Simulation summary

formula; space group; method; DOS within ~0.4 eV of E_F [states/eV per atom]
monoclinic VB3; C2/m; GAM; 0.189